## monoclinic HfO2(001) on amorphous SiO2, Hf atom (bonded to 5 O at 2.05 to 2.23 Å and 1 Si at 2.75 Å; 2.0 Å from the defect's centre; 1.2 Å into the monoclinic HfO2 from the interface) at an O vacancy (charge -1; spin moment 1 μB; 0.5 Å into the monoclinic HfO2 from the interface) in a stack
PBEsol ΔSCF on HSE06 geometries results
remark: atoms' shifts narrowly missed their lab check; one small model of the interface; the frozen core made Hf's shifts 21% too large in test molecules
Hf 4f initial-state BE shift relative to the average for atoms inside pristine monoclinic HfO2: -0.69 eV
Hf 4f ΔBE, final-state part (ref. mean line inside defect-free m-HfO2): -0.50 eV